Calculated properties

Compound  Space group  Theory  Elastic constant C44 [GPa]  Elastic constant C55 [GPa]  Elastic constant C66 [GPa]
Ru3Sc2Ta  Cmmm  DFT-r2SCAN  78.9  77.8  131